*SiH4 → *SiH3 + *H on TaSi2(10-12) (Si-terminated) by harmonic transition-state theory on rev-vdW-DF2 (remark: this method missed its lab check on barriers) => log10 of the forward rate constant in s⁻¹ (200 °C) 13.0, log10 of the forward rate constant in s⁻¹ (300 °C) 13.1, log10 of the forward rate constant in s⁻¹ (400 °C) 13.1, log10 of the backward rate constant in s⁻¹ (300 °C, per site at unit coverages) 9.0, log10 of the reaction probability per collision from the gas (300 °C) 0.0
SiClF3* → SiClF2* + F* on the Ni/Si-terminated NiSi(010) surface (lattice parameters b < a < c) by harmonic transition-state theory on optB88-vdW//rev-vdW-DF2 (remark: the same calculation in rev-vdW-DF2 missed its lab check on barriers) => log10 of the forward rate constant in s⁻¹ (200 °C) 4.1, log10 of the forward rate constant in s⁻¹ (300 °C) 5.5, log10 of the forward rate constant in s⁻¹ (400 °C) 6.5, log10 of the backward rate constant in s⁻¹ (300 °C, per site at unit coverages) -1.2, log10 of the reaction probability per collision from the gas (300 °C) -7.5
the reaction H2O* + O* → 2 OH* on Co/Si-terminated CoSi2(110) by harmonic transition-state theory on optB88-vdW//rev-vdW-DF2 (remark: the same calculation in rev-vdW-DF2 missed its lab check on barriers) => log10 of the forward rate constant in s⁻¹ (200 °C, per site at unit coverages) 10.8, log10 of the forward rate constant in s⁻¹ (300 °C, per site at unit coverages) 10.9, log10 of the forward rate constant in s⁻¹ (400 °C, per site at unit coverages) 10.9, log10 of the backward rate constant in s⁻¹ (300 °C, per site at unit coverages) 10.1
I elimination from cyclo[C(CH3)(SiI3)CHCHCHCH]* to give cyclo[C(CH3)(SiI2)CHCHCHCH]* + I* on the Si-terminated (011) face of PtSi (b < a < c) by harmonic transition-state theory on RPBE//rev-vdW-DF2 => log10 of the forward rate constant in s⁻¹ (200 °C) 7.3, log10 of the forward rate constant in s⁻¹ (300 °C) 8.4, log10 of the forward rate constant in s⁻¹ (400 °C) 9.1, log10 of the backward rate constant in s⁻¹ (300 °C, per site at unit coverages) -1.9, log10 of the reaction probability per collision from the gas (300 °C) -8.9
breakdown of Ru(C2H5)(CO) already adsorbed on ruthenium (10-15) into Ru(CO)* and C2H5* by harmonic transition-state theory on r2SCAN+rVV10//rev-vdW-DF2 (remark: the same calculation in rev-vdW-DF2 missed its lab check on barriers) => log10 of the forward rate constant in s⁻¹ (200 °C) 8.6, log10 of the forward rate constant in s⁻¹ (300 °C) 9.3, log10 of the forward rate constant in s⁻¹ (400 °C) 9.8, log10 of the backward rate constant in s⁻¹ (300 °C, per site at unit coverages) 8.1
SiFCH3* dissociation to CH3* + SiF* on NiSi2(111)-Si by harmonic transition-state theory on optB88-vdW//rev-vdW-DF2 (remark: the same calculation in rev-vdW-DF2 missed its lab check on barriers) => log10 of the forward rate constant in s⁻¹ (200 °C) -1.2, log10 of the forward rate constant in s⁻¹ (300 °C) 1.2, log10 of the forward rate constant in s⁻¹ (400 °C) 2.9, log10 of the backward rate constant in s⁻¹ (300 °C, per site at unit coverages) 0.3
reaction Sc(CH3CH(CH2)CH3)Br2* → Sc(CH3C(CH2)CH3)Br2* + H* on Al/Sc-terminated Al3Sc(111) by harmonic transition-state theory on optB88-vdW//rev-vdW-DF2 (remark: the same calculation in rev-vdW-DF2 missed its lab check on barriers; the barrier may be too low, as DFT didn't follow the whole path) => log10 of the forward rate constant in s⁻¹ (200 °C) 8.0, log10 of the forward rate constant in s⁻¹ (300 °C) 8.9, log10 of the forward rate constant in s⁻¹ (400 °C) 9.5, log10 of the backward rate constant in s⁻¹ (300 °C, per site at unit coverages) 6.8
decomposition of surface-bound CH2C to surface-bound CHC and hydrogen adatom on Ni(111) by harmonic transition-state theory on RPBE//rev-vdW-DF2 => log10 of the forward rate constant in s⁻¹ (200 °C) 3.6, log10 of the forward rate constant in s⁻¹ (300 °C) 5.2, log10 of the forward rate constant in s⁻¹ (400 °C) 6.4, log10 of the backward rate constant in s⁻¹ (300 °C, per site at unit coverages) 5.8
elementary step *RhF6 + *BH2 → *RhF5 + *BH2F on the Rh(111) surface by harmonic transition-state theory on r2SCAN+rVV10//rev-vdW-DF2 (remark: the same calculation in rev-vdW-DF2 missed its lab check on barriers; the energy of spin polarization is rev-vdW-DF2's; the slab's lower magnetic state isn't used; further bonds break past the saddle) => log10 of the forward rate constant in s⁻¹ (200 °C, per site at unit coverages) 8.2, log10 of the forward rate constant in s⁻¹ (300 °C, per site at unit coverages) 9.0, log10 of the forward rate constant in s⁻¹ (400 °C, per site at unit coverages) 9.6, log10 of the backward rate constant in s⁻¹ (300 °C, per site at unit coverages) 1.8
F ligand detachment on Al-terminated Al3Ta(110) (Al(CH3CH(CH2)CH3)F → Al(CH3CH(CH2)CH3) + F, all species adsorbed) by harmonic transition-state theory on r2SCAN+rVV10//rev-vdW-DF2 (remark: the same calculation in rev-vdW-DF2 missed its lab check on barriers) => log10 of the forward rate constant in s⁻¹ (200 °C) 5.4, log10 of the forward rate constant in s⁻¹ (300 °C) 6.9, log10 of the forward rate constant in s⁻¹ (400 °C) 7.9
reaction Ni(iPr-dad)2* → Ni(CH3CH(CH3)NCHCHNC(CH3)CH3)(iPr-dad)* + H* on Al/Ni-terminated NiAl(110), iPr-dad: 1,4-diisopropyl-1,4-diazabutadiene by harmonic transition-state theory on RPBE//rev-vdW-DF2 (remark: the reactant is unbound in this method, so this means little) => log10 of the forward rate constant in s⁻¹ (200 °C) 3.2, log10 of the forward rate constant in s⁻¹ (300 °C) 4.8, log10 of the forward rate constant in s⁻¹ (400 °C) 5.9
reaction of adsorbed AlCl with adsorbed H to form adsorbed Al and adsorbed HCl on Al-terminated Al3Ti(110) by harmonic transition-state theory on RPBE//rev-vdW-DF2 => log10 of the forward rate constant in s⁻¹ (200 °C, per site at unit coverages) -5.9, log10 of the forward rate constant in s⁻¹ (300 °C, per site at unit coverages) -2.5, log10 of the forward rate constant in s⁻¹ (400 °C, per site at unit coverages) -0.1, log10 of the backward rate constant in s⁻¹ (300 °C, per site at unit coverages) 8.5